First-principles data

Formula & Symmetry & Functional & Remark & Energy of mixing from Ba2PdO3 and Ca2PdO3 in the Immm structure [meV/atom] \\
\hline
BaCaPdO$_{3}$ & C2/c, monoclinic & revTPSS & doubtful: it includes the strain energy of another functional's geometry & 72.47 \\